Calculated properties

[LDA] In4P2NSb in Pmm2 (remark: doubtful: it includes the strain energy of another functional's geometry): excess enthalpy over a mechanical mixture of Pmm2 In₄N₃Sb and Pmm2 In₄P₃Sb = 32.20 meV atom⁻¹